compound & symmetry & system & functional & remark & result \\
\hline
NiCuAl2 & P4/mmm & - & LDA & - & average DOS within approximately ±0.4 eV of the Fermi level 0.241 states/eV per atom \\
AgGaNBr & R3m & substitutional Si on the Ga site, 1-in-7 replacement & GGA-PBEsol & - & substitution energy E$_{sub}$ -0.29 eV \\
InGaAlP$_3$ & Cm & (010)-oriented surface, film thickness 4.0 Å & HSE06@PBE & - & theoretical E$_g$ 2.83 eV \\
PdSi & P4/nmm & (001)-oriented surface, film thickness 15.1 Å & PW91 & doubtful: it includes the strain energy of another functional's geometry & γ$_{surf}$ 0.89 J/m2 \\